First-principles data

We ran r2SCAN+rVV10 on Pb2SeBr2 [R-3m] and found that its nearest-neighbour Pb–Br distance is 3.03 Å and its nearest-neighbour Pb–Se distance is 3.08 Å.

When a hydrogen interstitial defect (H_i) in YInF6 [No. 225] is calculated with HSE06, the charge-state transition level (+1/−1) referenced to the VBM is 6.01 eV and the charge-state transition level (+1/−1) under the CBM is 2.28 eV.